{"compound": "H2O adsorbed on Rh(211) precovered with 1.7 acac per nm²", "system": "1.78 nm² cell, acac: acetylacetonate", "method": "RPBE//rev-vdW-DF2", "remark": "the same calculation in rev-vdW-DF2 missed its lab check on clean surfaces", "E_ads (negative if bound) [eV]": -0.40}
{"compound": "amorphous HfO2 film on amorphous InGa3Zn2O8", "system": "O vacancy with added N (charge +4; spin moment 1 μB; 0.3 Å into the amorphous HfO2 from the interface; nearest its centre are N at 0.0 Å, O at 1.3 Å and O at 1.4 Å) in a stack", "method": "PBEsol on HSE06 geometries", "remark": "atoms' shifts narrowly missed their lab check; one small model of the interface; includes a wider rearrangement of the stack; atoms move off their sites", "initial-state O 1s XPS shift produced by the defect at a single atomic site 1.3 Å from its center [eV]": 2.40, "initial-state O 1s XPS shift produced by the defect at a single atomic site 1.4 Å from its center [eV]": 2.11, "initial-state Hf 4f XPS shift produced by the defect at a single atomic site 2.2 Å from its center [eV]": 0.19, "initial-state Zn 2p XPS shift produced by the defect at a single atomic site 2.7 Å from its center [eV]": 0.44, "initial-state O 1s XPS shift produced by the defect at a single atomic site 2.8 Å from its center [eV]": 0.36, "defect-induced chemical shift of the oxygen 1s binding energy (initial state, one atom, lower-valued of 2 environments at 2.9 Å from the defect centre) [eV]": -0.14}
{"compound": "amorphous HfO2 film on amorphous In2O3", "system": "In atom (bonded to 5 O at 2.13 to 2.23 Å; 4.7 Å from the defect's centre; 6.1 Å into the amorphous In2O3 from the other interface) at N on O's site with added H (charge +6; 4.6 Å into the amorphous In2O3 from the interface) in a stack", "method": "PBEsol ΔSCF on HSE06 geometries", "remark": "atoms' shifts narrowly missed their lab check; one small model of the interface; includes a wider rearrangement of the stack; an unsure alignment; atoms move off their sites", "change in the same atom's In 3d binding energy on introducing the defect [eV]": 0.73, "ΔEB^initial(In 3d) vs. the same atom without the defect [eV]": 0.79, "final-state component of the In 3d CLS vs. the same atom in the defect-free cell [eV]": -0.06}
{"compound": "zircon (ZrSiO4)", "system": "diffusion of interstitial Cu, path: the lowest for long-range travel along one line, charge +2", "method": "HSE06", "remark": "the supercell may bias an open shell's anisotropy; not checked against measurements", "strain derivative of the migration barrier for biaxial strain in the (001) plane (tensile positive) [meV/%]": -29, "dE_m/dε (uniaxial stress ∥ [100], tensile ε > 0) [meV/%]": -14}